Computed values

DFT (LDA) run on rutile TiO₂–GeO₂ with (100) superlattice ordering, 3/3 cation-layer stacking, stress-free P2/m structure, axes of ideal rutile, monodomain, clamped-cell response at 0 K (remark: the same calculation in r2SCAN+rVV10 missed its lab check; undoped rutile TiO2 comes out much too soft) finished: lowest eigenvalue of ε(0) = 26.1, intermediate principal static relative permittivity = 40.5, maximum principal static relative permittivity = 112
r²SCAN+rVV10 with PBEsol's Born charges and ε∞ run on rutile-type TiO₂, monodomain C2/m phase in a (111) film, in-plane lattice taken 50% of the way from unstrained to that of IrO₂, ideal rutile axes a ≤ b, fixed cell at 0 K (remark: this method missed its lab check; its symmetry isn't settled; undoped rutile TiO2 comes out much too soft) finished: lowest eigenvalue of ε(0) = 122, intermediate principal static relative permittivity = 220, maximum principal static relative permittivity = 418